With rev-vdW-DF2, we obtain for Pd replacing one Si atom in the outermost atomic layer of the Si-terminated (112) surface of tetragonal WSi$_2$ (remark: this method missed its lab check on pure metals; metastable, as the impurity lies lower away from the site) a substitution energy (Pd taken from solid Pd, Si returned to solid Si) of 0.19 eV and a segregation energy (from the like site 4.4 Å deep, negative if this site is favored) of -1.74 eV. With BEEF-vdW on rescaled rev-vdW-DF2 geometries, we obtain for a single Sc-for-Ti substitution 0.6 Å deep in the Si/Ti-terminated C54-TiSi$_2$(131) slab (lattice parameters a < b < c) (remark: the same calculation in rev-vdW-DF2 missed its lab check on pure metals) a substitution energy (Sc taken from solid Sc, Ti returned to solid Ti) of 0.21 eV and a segregation energy (from the like site 4.6 Å deep, negative if this site is favored) of -0.53 eV. With r2SCAN+rVV10 on rescaled rev-vdW-DF2 geometries, we obtain for Si-terminated TaSi$_2$(10-12) with one Ta atom 4.2 Å below the surface replaced by Ir (remark: the same calculation in rev-vdW-DF2 missed its lab check on pure metals) a substitution energy (Ir taken from solid Ir, Ta returned to solid Ta) of 1.17 eV. With BEEF-vdW on rescaled rev-vdW-DF2 geometries, we obtain for Mo in place of one Si atom 5.0 Å below the Si/Ti-terminated TiSi(210) surface (axes b < c < a) (remark: the same calculation in rev-vdW-DF2 missed its lab check on pure metals) a substitution energy (Mo taken from solid Mo, Si returned to solid Si) of 2.82 eV. With RPBE on rescaled rev-vdW-DF2 geometries, we obtain for a substitutional H impurity at a lattice site 4.4 Å beneath the (10-11) surface of Ru (H in a side position in the vacancy, including vacancy formation) (remark: the same calculation in rev-vdW-DF2 missed its lab check on pure metals) a substitution energy (H taken from gaseous ½ H2, Ru returned to solid Ru) of 2.49 eV. With r2SCAN+rVV10 on rescaled rev-vdW-DF2 geometries, we obtain for Pt_Si in the outermost plane of the mixed Mo/Si-terminated tetragonal MoSi$_2$(110) surface (remark: the same calculation in rev-vdW-DF2 missed its lab check on pure metals) a substitution energy (Pt taken from solid Pt, Si returned to solid Si) of -0.51 eV and a segregation energy (from the like site 4.5 Å deep, negative if this site is favored) of -3.03 eV. With r2SCAN+rVV10 on rescaled rev-vdW-DF2 geometries, we obtain for substitutional Zn at the Ti site 0.2 Å below the Si/Ti-terminated Ti$_5$Si$_3$(0001) surface (remark: the same calculation in rev-vdW-DF2 missed its lab check on pure metals; the slab may have a lower magnetic state) a substitution energy (Zn taken from solid Zn, Ti returned to solid Ti) of 0.54 eV and a segregation energy (from the like site 5.1 Å deep, negative if this site is favored) of -1.39 eV. With r²SCAN, we obtain for amorphous TaB$_2$ with one Ta atom replaced by V (averaged over sites) (remark: not checked against measurements; a learned potential made the glass) a substitution energy (against bulk V and bulk Ta) of -0.01 eV. With rev-vdW-DF2, we obtain for one Mg-for-Sc substitution 4.8 Å deep in ScSi(010) with Sc termination (axis convention c < a < b) (remark: this method missed its lab check on pure metals; run without spin, though it may be magnetic) a substitution energy (Mg taken from solid Mg, Sc returned to solid Sc) of 1.74 eV. With RPBE on rescaled rev-vdW-DF2 geometries, we obtain for Si-terminated ZrSi$_2$(021) with one Zr atom 1.1 Å below the surface replaced by Hf (axis convention c < a < b) (remark: the same calculation in rev-vdW-DF2 missed its lab check on pure metals) a substitution energy (Hf taken from solid Hf, Zr returned to solid Zr) of 0.25 eV and a segregation energy (from the like site 4.6 Å deep, negative if this site is favored) of -0.02 eV. Calculations on Ta-site Pd in amorphous Ir$_{45}$Ta$_{55}$ (averaged over sites) with RPBE on r2SCAN geometries (remark: not checked against measurements; a learned potential made the glass; only 2 sites gave a value) yield a substitution energy (against bulk Pd and bulk Ta) of 0.18 eV. With rev-vdW-DF2, we obtain for Sc in place of one Si atom 3.0 Å below the Si-terminated NiSi2(111) surface (remark: this method missed its lab check on pure metals) a substitution energy (Sc taken from solid Sc, Si returned to solid Si) of -0.92 eV and a segregation energy (from the like site 4.6 Å deep, negative if this site is favored) of -0.27 eV.